DFT results

surface reaction CH3CH2OH* → CH3CHOH* + H* on the (111) face of rhodium at an initial methylcyclopentadienyl (MeCp) coverage of 1.9 nm⁻², 1.57 nm² cell by rev-vdW-DF2 -> r(C···H) of the scissile bond in the transition structure 1.54 Å, TS imaginary mode frequency with a frozen slab (absolute value) 883 cm^-1, Bader charge on the adsorbate in the transition state (net) -0.04 e, zero-point energy correction to the forward activation energy -0.18 eV
dissociation of adsorbed cyclo[CCCH2CH2CCHCH2CH] into cyclo[CCCH2CH2CCCH2CH]* and H* on Ir(100) by rev-vdW-DF2 -> r(C···H) of the scissile bond in the transition structure 1.44 Å, TS imaginary mode frequency with a frozen slab (absolute value) 677 cm^-1, Bader charge on the adsorbate in the transition state (net) -0.59 e, zero-point energy correction to the forward activation energy -0.12 eV
the reaction CH3CH(CH3)NCH* → CH3C(CH3)NCH* + H* on Ni/Si-terminated NiSi(010) (axes b < a < c) by rev-vdW-DF2 -> r(C···H) of the scissile bond in the transition structure 1.54 Å, TS imaginary mode frequency with a frozen slab (absolute value) 680 cm^-1, Bader charge on the adsorbate in the transition state (net) -1.59 e, zero-point energy correction to the forward activation energy -0.19 eV
reaction chd* → cyclo[CH2CHCHCHCHCH]* + H* on Ru(0001) precovered with 1.3 cod per nm², 1.59 nm² cell, chd: 1,3-cyclohexadiene, cod: 1,5-cyclooctadiene by rev-vdW-DF2 -> r(C···H) of the scissile bond in the transition structure 1.36 Å, TS imaginary mode frequency with a frozen slab (absolute value) 422 cm^-1, Bader charge on the adsorbate in the transition state (net) -0.47 e, zero-point energy correction to the forward activation energy -0.12 eV